Simulation summary

Compound & Symmetry & System & Functional & Remark & Result \\
\hline
WMo$_{3}$S$_{8}$ & P$\bar{6}$m2 & molybdenum vacancy defect (Vac$_\text{Mo}$), 2h site at (1/3, 2/3, 0.25), under growth conditions most favorable to the defect & r²SCAN+rVV10 with HSE06 band edges & - & defect formation energy with E$_{F}$ halfway between the VBM and CBM 4.02 eV \\
baddeleyite (ZrO$_{2}$) & - & hafnium on the zirconium site neighboring a zirconium vacancy defect (Hf$_\text{Zr}$–Vac$_\text{Zr}$) & HSE06 & Hf_Zr–v_Zr can rearrange into a lower defect; v_Zr can rearrange into a lower defect & association energy (Hf$_\text{Zr}^{×}$ + Vac$_\text{Zr}$′′′′ → (Hf$_\text{Zr}$-Vac$_\text{Zr}$)′′′′, energy cost of separating the pair) 0.08 eV \\
Bi$_{3}$O$_{2}$S$_{3}$ & I4/mmm & self-localized electron & r²SCAN+rVV10 & no self-trapped carrier was found & stabilisation energy of the self-trapped state 0.00 eV \\
bismuthinite (Bi$_{2}$S$_{3}$) & Pnma & tin on the bismuth site (Sn$_\text{Bi}$), on the 4c site with fractional coordinates (0.01, 0.25, 0.17) & r²SCAN+rVV10 with HSE06 band edges & further charges may be stable & (1-/1+) level relative to the valence band maximum 0.99 eV; (1-/1+) level's depth below the conduction band minimum 1.00 eV \\
ZnBe$_{3}$Te$_{4}$ & P$\bar{4}$3m & aluminum on the beryllium site (Al$_\text{Be}$), optimal growth conditions for forming the defect & r²SCAN with HSE06 band edges & - & formation energy at the VBM for charge state +1 -0.75 eV; formation energy at the VBM for charge state -1 4.11 eV \\
Bi2AsS2 & C2/m & interstitial H & DD-RSH-CAM & - & (0/1+) level relative to the valence band maximum 0.55 eV; (0/1+) level's depth below the conduction band minimum 0.00 eV \\
B4 ZnO & - & oxygen vacancy defect (Vac$_\text{O}$) & HSE06 & shallow levels aren't counted & highest thermodynamically stable charge state 2 e; most negative stable charge state 0 e \\
AgInS$_{2}$ & R$\bar{3}$m & (10$\bar{1}$4) surface, outermost layer AgInS$_{2}$, subsurface AgInS$_{2}$ & r2SCAN & - & vertical relaxation of surface silver (negative towards the centre of the slab) -0.16 Å; vertical relaxation of surface indium (negative towards the centre of the slab) -0.14 Å \\
scheelite-type LuVO$_{4}$ & - & vanadium vacancy defect (Va$_\text{V}$), optimal growth conditions for forming the defect & r²SCAN with HSE06 band edges & further charges may be stable & formation energy at the VBM for charge state +2 2.66 eV; formation energy at the VBM for charge state +1 4.21 eV; formation energy at the VBM for charge state 0 6.34 eV; formation energy at the VBM for charge state -1 8.83 eV; formation energy at the VBM for charge state -2 11.47 eV; formation energy at the VBM for charge state -3 14.53 eV \\
C$_{7}$H$_{7}$N$_{2}$O$_{8}$Pr & P$\bar{1}$ & - & r²SCAN+rVV10 & 4f levels left out & convex hull distance ΔE$_{hull}$ 147 meV/atom; ρ 2.55 g/cm^3 \\
BaAl4S7 & Pmn21 & Ba vacancy, in the growth that favours it most & r²SCAN with HSE06 band edges & further charges may be stable & defect formation energy with E$_{F}$ halfway between the VBM and CBM 0.04 eV \\
KMnHP$_{3}$O$_{10}$ & C2/c & (10$\bar{1}$) surface, outermost layer O (out of PO), subsurface P (out of PO) and 2 O, from the bulk band edges & r²SCAN+U & - & electron affinity χ 6.66 eV \\
α-Al2O3 & R-3c & Si on O's site & r²SCAN with HSE06 band edges & further charges may be stable & unpaired electron count at charge +4 0.00; unpaired electron count at charge +2 0.00; unpaired electron count at charge +1 1; unpaired electron count at charge 0 0.00; unpaired electron count at charge -1 1; unpaired electron count at charge -2 0.00 \\
Sr3ZnCoO6 & C2/c & (110) surface, ending in O over SrZn, O, Sr and O, from the bulk band edges & HSE06 & - & electron affinity χ 2.36 eV \\
BaCu$_{2}$GeS$_{4}$ & P3$_{1}$21 & antisite barium on the copper sublattice (Ba$_\text{Cu}$), optimal growth conditions for forming the defect & r²SCAN with HSE06 band edges & further charges may be stable & formation energy at the VBM for charge state +1 1.41 eV; formation energy at the VBM for charge state 0 3.29 eV; formation energy at the VBM for charge state -1 5.00 eV \\
Ca$_{2}$VO$_{4}$Cl & Pbcm & antisite vanadium on the calcium sublattice, Wyckoff 4d, x = 0.36, y = 0.53, z = 0.25 & r²SCAN with HSE06 band edges & - & photoluminescence linewidth at 300 K for recombination of a valence-band hole with the defect in charge state 0 0.63 eV \\